{"formula": "anti-CdI2-type tantalum hemicarbide", "case": "cadmium dopant on a tantalum site, 1-in-18 replacement", "xc": "r2SCAN-L", "electronic DOS in a window of about ±0.4 eV centered on the Fermi energy [states/eV per atom]": 0.291}